| formula | case | method | remark | valence band maximum below the vacuum level [eV] |
|---|---|---|---|---|
| VTeSe | sheet | DFT (PBE) | doubtful | 4.97 |
| Hf2S3Se | sheet | DFT (PBE) | - | 6.18 |
| CrPO<sub>4</sub> | nanosheet | HSE06 hybrid DFT | - | 9.21 |
| PtSnSe<sub>4</sub> | nanosheet | r2SCAN meta-GGA | - | 5.82 |